Calculations on the (11-20) surface plane of Zn2CaP2 in P-3m1 (6.0 Å thick) with PET-OMAD-S (machine-learned potential) yield a γ_surf of 0.9 J m⁻².
With DFT-PBEsol, we obtain for the (100) surface of gamma''-NbNi3 in I4/mmm (7.2 Å film) a γ_surf of 2.9 J m⁻².